We ran r2SCAN meta-GGA on CsPa2O6 (space group Fd-3m) and found that its absorptive part of the interband relative permittivity at 0.5 eV is 15, its absorptive part of the interband relative permittivity at 0.75 eV is 6.1, its absorptive part of the interband relative permittivity at 1 eV is 2.6, its absorptive part of the interband relative permittivity at 1.25 eV is 1.3, its absorptive part of the interband relative permittivity at 1.5 eV is 0.90 and its absorptive part of the interband relative permittivity at 2 eV is 1.1.